DFT results

Within HSEsol, stannite Cu2CdSnTe4 is found to have a calculated occupied-unoccupied gap of 0.756 eV.
A Ge_In center (site 3 of 3) in In3GaSe4 (No. 8) (1 in 12) was studied in r²SCAN+rVV10 (remark: doubtful), where its total magnetic moment per cell equals 0.111 μ_B and its max. atomic spin moment ms equals 0.022 μ_B.
A Cl_P center in filled skutterudite YRu4P12 (1 in 24) was studied in r²SCAN, where its energy of substitution equals 0.46 eV.
Within r²SCAN+D3(BJ), Ca2Bi2TeSe3Br2 (No. 8) (remark: doubtful: it includes the strain energy of another functional's geometry) is found to have an enthalpy of mixing ΔH_mix from the C2/m end members CaBiSe2Br and CaBiTe2Br of 0.211 meV/atom.
Within r²SCAN, a (10-10) film of Be2Re (about 11 Å thick, with Zn for the outermost Be) is found to have a workfunction of 4.56 eV.
Within r²SCAN+D3(BJ), Pd5SnSe2 (No. 139) is found to have a mean atomic volume of 17.8 Å³ per atom.
Within PET-OMAD-S (machine-learned potential), Hf3RhCu2 (P4/mmm) is found to have a lowest zone-centre optic mode frequency (negative when imaginary) of 59.45 cm⁻¹.
Within PBEsol, a (010) film of CrPt5 (about 12 Å thick, with Ir for the outermost Pt) is found to have a mean nearest-neighbor separation of 2.592 Å, a thickness between the outermost atoms of 9.339 Å and a minimum distance d_min from a substitution site to any atom in the rest of the slab of 2.504 Å.
The (001) surface of EuVO4 (I41/a) (8.5 Å film) was studied in r²SCAN, where its net magnetic moment μ equals 1.00 μ_B/atom.
Within r²SCAN+rVV10, a Vac_Se[0] center (site 2 of 4) in RbCrSnSe4 (No. 6) (28-atom cell) (remark: doubtful: the moment doesn't fit the electron count, so bands are partly filled on this k-mesh) is found to have a total magnetic moment per cell of 10.5 μ_B and a max. atomic spin moment ms of 3.079 μ_B.
Within HSE06+D3(BJ), a 2D sheet of Sb2SSeTe (No. 12) (3 layers) is found to have a calculated electronic band gap of 0.40 eV.
Within HSE06, a Vac_In[0] center in Zr4InGeN2 (No. 187) (32-atom cell, from the pure elements) (remark: doubtful: it includes the strain energy of another functional's geometry) is found to have an E_f of 2.74 eV.
The (11-20) facet of Zr2Ni3CuGa2 (No. 156) (8.2 Å film) was studied in r²SCAN+rVV10, where its workfunction equals 4.38 eV.
Within PBEsol, the (110) facet of BaY4In5 (No. 123) (8.0 Å film) is found to have a density of states within about 0.2 eV of the Fermi energy of 0.982 states/eV per atom.
Within LDA, Ti2Co3NiGe4 (No. 21) is found to have a calculated electronic band gap of 0.00 eV.
Within LDA, Mo2STe2Se (No. 6) (remark: doubtful: it includes the strain energy of another functional's geometry) is found to have a formation enthalpy of -0.55 eV atom⁻¹.
Within GW (G₀W₀@PBE), LiScPtGe (No. 216) is found to have a calculated width of the largest electronic gap close to EF of 1.218 eV and a calculated occupied-unoccupied gap of 1.218 eV.
Within r²SCAN, a Cu_S[0] center in BaCu3S3 (No. 223) (28-atom cell) is found to have an average nearest-neighbor outward relaxation at the defect site of 0.075 Å and a maximum atomic displacement in the host lattice of 0.122 Å.
Within PBEsol, K2Li2SnTe4 (No. 42) is found to have an electron effective mass of 0.41 m_0.
Within HSEsol, the (11-20) surface of Cd4HgSe5 (R3m) (6.5 Å film) is found to have an ionization potential of 6.11 eV.
The (10-11) facet of Co4Pd (No. 164) (8.8 Å film) was studied in LDA (remark: doubtful: it includes the strain energy of another functional's geometry), where its surface energy σ equals 2.91 J m⁻².
The (001) facet of Fe4B3 (No. 15) (11.1 Å film) was studied in r²SCAN, where its net magnetic moment μ equals 1.16 μ_B/atom.
The (100) surface of Sr4SbTe2Cl (I4/mmm) (6.5 Å film) was studied in PBEsol, where its ionization potential equals 3.90 eV.
The (100) facet of ZrTiZnGa (No. 119) (8.3 Å film) was studied in PBEsol, where its surface energy σ equals 1.77 J m⁻².
A15 Nb3Bi was studied in MS2, where its density of states within about 0.4 eV of the Fermi energy equals 0.618 states/eV per atom.
Within HSE06, a slab cut parallel to the (0001) plane of Ir (about 13 Å thick) is found to have a density of states within about 0.2 eV of the Fermi energy of 0.807 states/eV per atom.
Within HISS, Mg2PbS3 (No. 164) is found to have a calculated minimum direct band gap of 2.944 eV.
Within PBEsol, the (110) facet of MgRh2Si (No. 225) (10.5 Å film) (remark: doubtful) is found to have a density of states within about 0.2 eV of the Fermi energy of 0.365 states/eV per atom.
Within PBEsol, the (010) facet of UAg2Tl2Se4 (No. 12) (6.3 Å film) is found to have a net magnetic moment μ of 0.04 μ_B/atom.
A W_Mo center in Nb3MoRu (No. 15) (1 in 6) was studied in optB88-vdW (remark: doubtful: it includes the strain energy of another functional's geometry), where its energy of substitution equals 0.32 eV.
Within N12, a neutral vanadium-on-Li antisite in Li2BaMnV2O8 (No. 147) (42-atom cell) is found to have a calculated occupied-unoccupied gap of 0.181 eV.
Within r²SCAN+D3(BJ), a 2D sheet of SnTeS4 (No. 31) (2 layers) is found to have a directionally averaged hole effective mass (harmonic mean) of 0.547 m_0.